## SbNS2F6 in C2/m
hybrid DFT (HSE06) results
computed band gap E_g: 3.1 eV

## LiPdS in Cmme, No. 67
DFT (r2SCAN) results
computed band gap E_g: 0.0 eV